Computed values

Q: What does LDA give for face-centered cubic Pd?
A: The Drude plasma energy (mean over directions) is 7.700 eV and the resistivity times mean free path, ρλ (mean over directions) is 3.939 10⁻¹⁶ Ω m².
Measurements on it find a plasma energy of 6.5 eV (crystalline, Drude fit).